{"compound": "Si vacancy near the Al2O3/Si(001) interface", "system": "0.2 Å into the Si from interface 1, the upper (001) face of Si against Al2O3, at a site bonded to 2 O + 2 Si", "method": "hybrid DFT (HSE06)", "remark": "one site in one model", "net magnetic moment (spin only) in charge state -1 [μB]": 1, "d_min(O–O) across the vacancy, q = -1 [Å]": 2.67, "largest atomic Hirshfeld spin population, on Si, charge state -1 [μB]": 0.27}
{"compound": "V_O near the SiO2/polar-face 4H-SiC interface (model 3)", "system": "amorphous SiO2 on 4H-SiC(000-1) (C face), interface no. 2, 5.2 Å from the interface into the SiO2, site with 2 Si nearest neighbours", "method": "hybrid DFT (HSE06)", "remark": "one site in one model", "net magnetic moment (spin only) in charge state 0 [μB]": 0.00, "d_min(Si–Si) across the vacancy, q = 0 [Å]": 2.55}